hexagonal scandium germanide Sc$_5$Ge$_3$ in P6$_3$/mcm, Ag$_{\mathrm{Sc}}$ defect (15-fold site), 1 in 20 | r2SCAN | substitution energy E$_{sub}$ 1.96 eV
rhombohedral GeInTe in R$\bar{3}$m, Pb$_{\mathrm{In}}$ defect, 1 in 8 | rVV10 | substitution energy E$_{sub}$ 0.81 eV
orthorhombic ordered Hf$_{0.5}$Zr$_{0.375}$Ti$_{0.125}$ in Pmn2$_1$, W$_{\mathrm{Zr}}$ defect (site 1 of 2), 1 in 12 | PET-MAD-S 1.6 (machine-learned potential) | substitution energy E$_{sub}$ 1.22 eV
orthorhombic niobium rhodium arsenide NbRhAs$_2$ in Pnma, Ni$_{\mathrm{Rh}}$ defect, 1 in 8 | PBEsol | substitution energy E$_{sub}$ 0.26 eV
α-Al$_2$O$_3$, Pt$_{\mathrm{Al}}$ defect, 1 in 16 | HSE06 (remark: doubtful: it includes the strain energy of another functional's geometry) | substitution energy E$_{sub}$ 9.24 eV
AuI in Cmme, S substituting for I, 1 in 16 | r2SCAN+D3(BJ) | substitution energy E$_{sub}$ 1.13 eV
Pb3SnSSe3 in Pmm2, Cl substituting for Se (site 2 of 3), 1 in 12 | HSE06 (remark: doubtful: the cells may differ in a second way, such as a distortion that only some of them made, so their differences needn't come from the stated change) | substitution energy E$_{sub}$ -0.01 eV
cubic Zr-Ru-Rh-Ga compound ZrRuRhGa in F$\bar{4}$3m, W$_{\mathrm{Zr}}$ defect, 1 in 8 | r2SCAN+D3(BJ) (remark: doubtful: it includes the strain energy of another functional's geometry) | substitution energy E$_{sub}$ 2.69 eV
Ti5V2C3 in R-3m, B substituting for C (site 1 of 2), 1 in 12 | BEEF-vdW (remark: doubtful: it includes the strain energy of another functional's geometry) | substitution energy E$_{sub}$ 1.30 eV
monoclinic yttrium copper silicide Y$_3$Cu$_4$Si$_4$ in C2/m, Li$_{\mathrm{Cu}}$ defect, 1 in 12 | r2SCAN | substitution energy E$_{sub}$ 0.08 eV
cubic barium gold germanide BaAuGe in P2$_1$3, Sb$_{\mathrm{Ge}}$ defect, 1 in 8 | SevenNet-l3i5 (machine-learned potential) | substitution energy E$_{sub}$ -0.44 eV
cubic AsCu$_3$S$_4$ in P$\bar{4}$3m, Be$_{\mathrm{Cu}}$ defect, 1 in 12 | PBEsol | substitution energy E$_{sub}$ -1.16 eV